Computed values

r²SCAN gives RuAg4Cu5 (P3m1) (remark: doubtful) a formation enthalpy of 0.2 eV/atom.
HSE predicts that B11 TiAg (P4/nmm) (-1.6% uniaxial strain along [110]) has a calculated VBM–CBM gap of 0.0 eV.
GGA-PBEsol predicts that pyrochlore bismuth iridate (-0.75% biaxial strain parallel to (111)) has a V/N of 12 Å3/atom.
GGA-PBEsol gives Ga2NAs (R3m, No. 160) (+1.6% biaxial strain parallel to (0001)) a V/N of 17 Å3/atom.
r²SCAN predicts that Pb3CdSSe3 (Imm2, No. 44) (+2% strain along [100], no Poisson relaxation) has a calculated VBM–CBM gap of 1.2 eV.
GGA-PBEsol gives Li2Ga2Se3Te (C2, No. 5) a mass per unit volume of 4.390 g cm⁻³, a nearest-neighbor distance averaged over all atoms of 2.467 Å, a unit-cell parameter a of 12.41 Å, a cell parameter along the b axis of 5.896 Å, a unit-cell parameter c of 6.040 Å and a lattice angle β of the conventional cell of 117.6 °.
SevenNet-l3i5 (machine-learned potential) predicts that GaPbBi2 (Fm-3m, No. 225) (remark: without LO-TO splitting) has a maximum zone-center phonon frequency (no LO-TO splitting) of 60 1/cm.
DFT-LDA gives MnTeS2 (R-3m, No. 166) (-1% biaxial strain parallel to (0001)) a V/N of 18 Å3/atom.
GGA-PBEsol predicts that pyrite-type lead dioxide (+3% strain along [111], no Poisson relaxation) has a calculated VBM–CBM gap of 0.0 eV. As measured, unstrained PbO2 (β, P42/mnm) has an optical gap of 1.7 eV.
HSE predicts that BaZnHgGa2 (Imm2, No. 44) has a V/N of 24 Å3/atom.
GGA-PBEsol predicts that Co2PtNi (P4/mmm, No. 123) has a density of states N(E) averaged over approximately E_F ± 0.2 eV of 1.047 states/eV per atom, a mean carrier speed at the Fermi energy of 3.286 10⁵ m/s, a spin polarization around the Fermi energy of -62.62 %, a largest on-site spin moment of 1.758 μB, a magneto-crystalline anisotropy energy per atom (positive values indicate an easy axis) of 0.333 meV atom⁻¹ and a K_MCA (> 0 for an easy axis) of 4.564 MJ/m³.
SOGGA predicts that Ta2MoCo8Ni (P3m1) has a magnetic moment of 0.5 μ_B/atom.
GGA-PBEsol gives YB2 (P6/mmm) (on the lattice of NpB2) a density of states N(E) averaged over approximately E_F ± 0.4 eV of 0.488 states/eV per atom, an isotropic shear modulus μ (Hill approximation) of 158.1 GPa, a Young's modulus E in the Hill approximation of 389.7 GPa, a stiffness matrix element C11 of 440.1 GPa, a stiffness matrix element C12 of 156.9 GPa and a stiffness matrix element C13 of 150.3 GPa.
r²SCAN predicts that YRu2Zn3 (P6/mmm, No. 191) has a unit-cell parameter a of 5.162 Å, a unit-cell parameter c of 4.258 Å, a mass per unit volume of 8.232 g cm⁻³ and a nearest-neighbor distance averaged over all atoms of 2.654 Å.
HSE06+D3 gives C12H14N2O2Se4 (P2_1/c, No. 14) (fixed C12H14N2O2S4 cell) a nearest-neighbor distance averaged over all atoms of 1.238 Å and an average distance from the Se site to its first coordination shell of 1.839 Å.
HISS+SOC gives α-niobium dioxide a calculated VBM–CBM gap of 2.0 eV. Experimentally, it has a band gap of 0.88 eV.